First-principles data

Compound & Symmetry & Case & Method & Result \\
\hline
SnPtSe4 & C2/m & - & HSE06 + spin-orbit coupling & undoped conductivity over relaxation time (best conducting, 600 K) 0.00062 ×10¹⁸ per Ω m s; undoped conductivity over relaxation time (best conducting, 900 K) 0.029 ×10¹⁸ per Ω m s; undoped conductivity over relaxation time (second, 600 K) 0.00032 ×10¹⁸ per Ω m s; undoped conductivity over relaxation time (second, 900 K) 0.018 ×10¹⁸ per Ω m s; undoped conductivity over relaxation time (third, 600 K) 0.00031 ×10¹⁸ per Ω m s; undoped conductivity over relaxation time (third, 900 K) 0.014 ×10¹⁸ per Ω m s \\
Ga2CuAsTe2 & I-4m2 & n-type conduction & HSE06 + spin-orbit coupling & highest power factor over relaxation time (300 K) 12 ×10¹⁰ W/(m K² s); highest power factor over relaxation time (600 K) 34 ×10¹⁰ W/(m K² s); highest power factor over relaxation time (900 K) 57 ×10¹⁰ W/(m K² s) \\